Computed values

| crystal | symmetry | functional | computed band gap [eV] |
|---|---|---|---|
| MnLi2TeO6 | No. 148 | DFT (PBEsol) | 1.74 |